Simulation summary

compound & symmetry & method & stiffness matrix element C33 [GPa] & stiffness matrix element C44 [GPa] & maximum zone-centre vibrational frequency of the computational cell [cm⁻¹] & polycrystalline Poisson's ratio ν (Hill average) & speed of sound (longitudinal, polycrystalline) [km s⁻¹] & transverse acoustic velocity v_T in polycrystalline form [km s⁻¹] \\
\hline
rhombohedral Cs4BeAs2 & R-3m, #166 & PBEsol & 33.13 & 4.66 & 768.8 & 0.303 & 2.397 & 1.275 \\